crystal, system, theory, remark, result
"crystalline SiO₂ in the α-cristobalite form, (101) face, with 4.9 F atoms/nm²", "ligand transfer F* + SiCl(CH3)3 → Cl* + SiF(CH3)3, which hands Cl to a top Si atom (originally bonded to 3 O and 1 F), 1.63 nm² surface cell", ωB97M-V//r2SCAN+rVV10, r2SCAN+rVV10 missed its lab check on barriers, "activation barrier (from the adsorbed state) 1.91 eV; transition-state energy (relative to the separated reactants) 1.44 eV; reverse barrier (from the adsorbed products) 1.66 eV; overall barrier (largest rise from any state to a later one, desorption included) 1.91 eV"
bare Mo(110), "reaction SiPh(OMe)3 → SiPh(OMe)2* + OMe* (SiPh(OMe)3 = trimethoxy(phenyl)silane), 1.12 nm² cell", RPBE//r2SCAN+rVV10, r2SCAN+rVV10 missed its lab check on barriers; crowded by its periodic images, activation barrier (from the adsorbed state) 0.64 eV; transition-state energy (relative to the separated reactants) -0.52 eV
amorphous HfO2, "reaction Hf-O + H2 → Hf-H + H-O of one molecule with one Hf-O bond, at one 1.91 Å bond picked for a low product, with the attacked Hf bonded to 6 O, and the leaving O to 2 Hf at an angle of 140° to the bond", r2SCAN+rVV10, "barely checked against measurements; a learned potential made the glass; other bonds change too; probably about 0.2 eV too low, to judge by coupled cluster on molecules; the search is unsure in glasses with a metal; includes the molecule's move from another atom, where it may react more easily; the attacked bond doesn't fully break", activation barrier (from the molecule's lowest state beside the bond) 0.86 eV
OH-terminated amorphous Al₂O₃ (7.2 OH nm⁻²), "reaction C2H6ClOSi* + H* → C2H7ClOSi at a full inhibitor layer of dichlorodimethylsilane (bound by SiMe2Cl2 + H* → SiC2H6Cl* + HCl; 3.6 per nm²), 1.11 nm² supercell", r2SCAN+rVV10, this method missed its lab check on layers' densities and losses; one patch of a glass that a learned potential made; the slab has a lower form, activation barrier 0.69 eV; reaction energy (to the adsorbed products) 0.63 eV; reaction energy (to the separated products) 1.41 eV; desorption energy of the gaseous product 0.78 eV
chlorine-covered silicon (110) surface, "reaction H(g) + Cl* → HCl(g) (abstraction by a radical) at a surface Si atom, 1.25 nm² surface cell", HSE06-D3(BJ)//r2SCAN+rVV10 with a ωB97M-V cluster correction, r2SCAN+rVV10 missed its lab check on barriers; includes the strain of a crowded layer, "activation barrier (from the adsorbed state) 0.44 eV; transition-state energy (relative to the separated reactants) 0.47 eV; reverse barrier (from the adsorbed products) 1.51 eV; overall barrier (largest rise from any state to a later one, desorption included) 0.47 eV"
F-doped silicon oxide (SiOF) with 7 at.% F (amorphous Si₃₆F₈O₆₈ model), "reaction Si-O + NH3 → Si-NH2 + H-O of one molecule with one Si-O bond, for the bond with the lowest-energy transition state found", r2SCAN on r2SCAN+rVV10 geometries, "barely checked against measurements; the glass is a bond-switching model; probably about 0.2 eV too low, to judge by coupled cluster on molecules; includes the molecule's move from another atom, where it may react more easily", activation barrier (from the molecule's lowest state beside the bond) 0.84 eV
amorphous InGaZnO4 with 6.9 OH per nm², "reaction O-ZrCl3* + H2O → O-ZrCl2(OH)* + HCl (co-reactant's ligand exchange; following O-H* + ZrCl4 → O-ZrCl3* + HCl; the grafted Zr is bonded to one O and one OH of the surface), 1.16 nm² cell", HSE06-D3(BJ)//r2SCAN+rVV10, r2SCAN+rVV10 missed its lab check on barriers; a higher saddle may lie on the way; one patch of a glass that a learned potential made; other bonds change too; the reference surface relaxed to a lower form, "activation barrier (from the adsorbed state) 1.22 eV; transition-state energy (relative to the separated reactants) 0.29 eV; reverse barrier (from the adsorbed products) 0.15 eV; overall barrier (largest rise from any state to a later one, desorption included) 1.47 eV"
"amorphous Si3N4 with 4.3 NH2 and 4.3 NH per nm², carrying the product of Mo(C6H6)2 → Mo(C6H6)* + C6H6", "reaction Mo(C6H6)* + H2 → MoH(C6H6·H)*, 1.16 nm² cell", HSE06-D3(BJ)//r2SCAN+rVV10, not checked against measurements; a lower path may exist; includes a rearrangement of the surface; its edge-sharing tetrahedra may be unusually reactive; one patch of a glass that a learned potential made; the adsorbed molecule has a nearly broken bond; the precursor's own reaction is doubtful; the slab has a lower form, activation barrier (from the adsorbed state) 0.83 eV
clean p(2×2)-reconstructed Si₀.₅Ge₀.₅(100) surface with asymmetric dimers, "reaction SiCl4 → SiCl3* + Cl*, 1.22 nm² supercell", r2SCAN+rVV10, this method missed its lab check on barriers; a lower path may exist; one random arrangement of the alloy; the saddle covers only part of the step, activation barrier (from the adsorbed state) 0.43 eV; transition-state energy (relative to the separated reactants) -0.02 eV
bare W(110) slab, "reaction toluidine → C7H8N* + H* (by N-H scission; toluidine = p-toluidine), 1.13 nm² supercell", optB88-vdW//r2SCAN+rVV10, r2SCAN+rVV10 missed its lab check on barriers, activation barrier (from the adsorbed state) 0.88 eV; transition-state energy (relative to the separated reactants) -2.12 eV